Calculated properties

1. AlZn4Zr5 (space group P4/mmm): HSE06 (remark: doubtful: it relaxed to a cell whose proportions differ from the given one's by over 8%) bulk modulus 111 GPa
2. GaHg2LiSe4 (space group I-4): PBEsol elastic Debye temperature 175.2 K